First-principles data

rock-salt HfC in Fm-3m
functional: PBEsol
a-axis lattice constant: 4.605 Å
crystal density: 12.96 g/cc
mean nearest-neighbor separation: 2.303 Å
avg. distance from Hf to its 6 NNs: 2.303 Å
experimental value: a = 4.641 Å, density 12.3 g/cm³ (cubic, 293 K)